DFT results

DFT-r2SCAN gives trigonal Zn3ZrTi2N6 [P31m] a directionally averaged hole effective mass (harmonic mean) of 0.468 mₑ, a highest phonon frequency at q = 0 for the cell used in the calculation of 699.5 cm-1 and a mixing energy relative to ZnZrN2 and ZnTiN2 in the P3m1 structure of 10.69 meV per atom.

DFT-PBEsol gives orthorhombic Sc2ZrAgCu2Al3 [Amm2] a K0 of 110 GPa.

DFT-PBEsol gives orthorhombic ordered NbAs0.125P0.875 [Cmm2] ((010) in-plane biaxial strain of +0.8%) (remark: without LO-TO splitting) a highest optical phonon frequency at Γ of 400 cm-1.

DFT-PBEsol gives tetragonal CaGa2SiP4 [I-42m] a second-order elastic constant C33 of 63.23 GPa, a second-order elastic constant C44 of 31.24 GPa, a highest phonon frequency at q = 0 for the cell used in the calculation of 480.9 cm-1, a Poisson's ratio (Hill) of 0.373, a longitudinal sound speed in the polycrystalline material of 5.410 km/s and a transverse acoustic velocity vT in polycrystalline form of 2.433 km/s.

r2SCAN+D4 predicts that orthorhombic LiGaSeS [I212121] has an E_f of -1.15 eV per atom.

DFT-PBEsol gives cubic MnFePdGa [F-43m] a total magnetic moment per atom of 1.02 μB/atom.

SCAN+rVV10 predicts that TaIr2B4 [Immm] (on the lattice of TaCo2B4) has an average DOS within approximately ±0.2 eV of the Fermi level of 0.151 states/eV per atom.

Measurements on ZnGa2Se4 (phase not stated) find a band gap of 2.2 eV (298 K, approximate value). DFT-HSE06 gives tetragonal ZnGa2Se4 (zinc gallium selenide) [P-42m] a calculated bandgap of 2.18 eV.